{"compound": "tetragonal YNbO4 (yttrium niobate)", "space_group": "#115", "method": "revPBE", "remark": "doubtful", "mean electron mass [electron masses]": 0.63}
{"compound": "trigonal AlSbO4 (aluminum antimonate)", "space_group": "#152", "system": "at 1.5 GPa", "method": "DFT-PBE", "mean electron mass [electron masses]": 0.48}
{"compound": "orthorhombic NbS5V", "space_group": "#31", "method": "PBE+U", "mean electron mass [electron masses]": 0.76}
{"compound": "GaInO3 II", "method": "DFT-PBEsol", "mean electron mass [electron masses]": 0.19}
{"compound": "CdMnZnSe3", "space_group": "Imm2", "method": "DFT-PBEsol", "remark": "not the ground state; doubtful: the gap is so narrow that the bands may be inverted", "mean electron mass [electron masses]": 0.04}
{"compound": "orthorhombic BiO7SbY2", "space_group": "#74", "system": "+1.8% [001]/[010] shear strain", "method": "DFT-PBE", "remark": "doubtful", "mean electron mass [electron masses]": 0.74}
{"compound": "monoclinic MgPb4Se3Te2", "space_group": "#8", "system": "+0.75% [100]/[010] shear strain", "method": "DFT (LDA)", "remark": "doubtful", "mean electron mass [electron masses]": 0.20}
{"compound": "rhombohedral AlN2Y", "space_group": "#166", "method": "WC", "mean electron mass [electron masses]": 0.31}
{"compound": "tetragonal ordered Hf0.5Zr0.25Ti0.25O2", "space_group": "#111", "system": "uniaxial strain ε = +0.75% along [100]", "method": "DFT-PBEsol", "remark": "doubtful", "mean electron mass [electron masses]": 2.04}
{"compound": "trigonal ordered In0.5Ga0.5Se", "space_group": "#156", "system": "uniaxial strain ε = -3% along [11-20]", "method": "PBEsol+D3(BJ)", "mean electron mass [electron masses]": 0.08}
{"compound": "monoclinic ordered In0.5GaAl0.5O3", "space_group": "#8", "system": "at 12 GPa", "method": "DFT-PBE", "mean electron mass [electron masses]": 0.25}
{"compound": "ZnPb3O4", "space_group": "P4mm", "system": "on the lattice of ZnSn3O4", "method": "PBE+D3(BJ)", "mean electron mass [electron masses]": 0.45}
{"compound": "WMo3O12", "system": "sheet", "method": "DFT-PBE", "mean electron mass [electron masses]": 0.35}
{"compound": "zinc-blende aluminum phosphide", "system": "under biaxial strain of -1.6% in the (001) plane", "method": "DFT-r2SCAN", "mean electron mass [electron masses]": 0.32}
{"compound": "perovskite potassium tantalate", "method": "DFT-PBEsol", "mean electron mass [electron masses]": 0.39, "experiment": "electron mass = 0.8 m_e (perovskite, density-of-states, Seebeck coefficient)"}
{"compound": "rhombohedral Bi2FeO6Sc", "space_group": "#146", "method": "DFT-PBEsol", "remark": "doubtful", "mean electron mass [electron masses]": 3.48}
{"compound": "monoclinic ordered Cd0.75Hg0.25S0.5Se0.5", "space_group": "#8", "method": "DFT-r2SCAN", "mean electron mass [electron masses]": 0.08}
{"compound": "tetragonal ordered Cs0.5Rb0.5PbBr3", "space_group": "#123", "method": "vdW-DF-cx", "mean electron mass [electron masses]": 0.22}
{"compound": "tetragonal ordered Ba0.5Sr0.5HfO3", "space_group": "#123", "method": "DFT-PBEsol", "mean electron mass [electron masses]": 0.46}
{"compound": "ordered ZrS1.25Se0.75", "system": "sheet, +0.8% in-plane biaxial strain", "method": "RPBE", "mean electron mass [electron masses]": 0.44}
{"compound": "baddeleyite-type NbNO", "space_group": "P21/c", "method": "DFT-PBE", "mean electron mass [electron masses]": 0.95}
{"compound": "PbGeSiO6", "space_group": "P2", "method": "DFT-r2SCAN", "mean electron mass [electron masses]": 0.67}
{"compound": "cubic CdLiP", "space_group": "#216", "system": "in the unit cell of LiZnP", "method": "DFT-PBE", "mean electron mass [electron masses]": 0.34}
{"compound": "orthorhombic Ta2O5 (tantalum pentoxide)", "space_group": "#65", "system": "uniaxial strain ε = +3% along [100]", "method": "RPBE", "remark": "doubtful", "mean electron mass [electron masses]": 0.41}
{"compound": "Pb2ZrTiO6", "space_group": "P4/mmm", "system": "at 3 GPa", "method": "DFT-r2SCAN", "remark": "doubtful", "mean electron mass [electron masses]": 0.80}
{"compound": "orthorhombic ordered AgNaCl1.5Br0.5", "space_group": "#25", "method": "DFT-PBE", "mean electron mass [electron masses]": 0.34}
{"compound": "AlBN2", "space_group": "R3m", "method": "TPSS", "mean electron mass [electron masses]": 0.42}
{"compound": "Ta3VO10", "space_group": "Amm2", "system": "+1.5% shear strain between [001] and [100]", "method": "DFT-r2SCAN", "remark": "doubtful", "mean electron mass [electron masses]": 1.74}
{"compound": "monoclinic ordered Ge0.5Si0.5O2", "space_group": "#9", "system": "under biaxial strain of +2% in the (100) plane", "method": "DFT-r2SCAN", "mean electron mass [electron masses]": 0.52}
{"compound": "tetragonal ordered MgSe0.8Te0.2", "space_group": "#119", "method": "DFT-r2SCAN", "mean electron mass [electron masses]": 0.22}
{"compound": "tetragonal ordered AgIn0.5Ga0.5S2", "space_group": "#82", "system": "+1.8% [001]/[100] shear strain", "method": "DFT-PBE", "mean electron mass [electron masses]": 0.11}
{"compound": "NaNO2", "space_group": "Imm2", "method": "PBEsol+D3", "mean electron mass [electron masses]": 2.83}